DFT results

Q: What does r²SCAN+SOC give for the (0001) surface of hexagonal Nb₃S₄ (#176) (5.0 Å film)?
A: The electronic DOS in a window of about ±0.2 eV centered on the Fermi energy is 0.385 states/eV per atom.

Task: estimate the r²SCAN result for the (112̄0) surface of trigonal HfMoCN (#156) (9.0 Å film).
Answer: electronic DOS in a window of about ±0.2 eV centered on the Fermi energy 0.531 states/eV per atom